formula	space group	case	functional	result	experiment
HfMgSiO5	Cc	P = 4 GPa	DSH	calculated direct gap E_g,dir 8.123 eV	-
Mg2Si	Fm-3m	-	vdW-DF-C09	calculated energy band gap 0.27 eV	band gap 0.77 eV (antifluorite, 0 K, indirect)